First-principles data

Compound, System, Theory, Remark, Strain energy relative to the stress-free cell [meV per formula unit], Mean in-plane stress (positive if tensile) [GPa]
KNbO3 perovskite, "(111) thin film, +2% in-plane biaxial strain, Cm symmetry", LDA, not checked against measurements, 45.6, 5.7
RP-type layered perovskite Ca4Zr3O10, "(001) film at +2% biaxial strain, space group Pc", PBEsol, not checked against measurements; the Ruddlesden-Popper cell can't hold tilts that may lower it, 190.8, 4.5
Y-doped rutile TiO2 with 2 Y replacing Ti and 1 O vacancy per 8 formula units, "coherent (110) epitaxy on RuO2, most stable of the configurations tested, Cm", LDA, "not checked against measurements; the rutile cell may be better seen as another phase, as it has trigonal-prismatic sites; the rutile cell is partly reconstructed; for one orientation of the dopants", 54.6, -3.1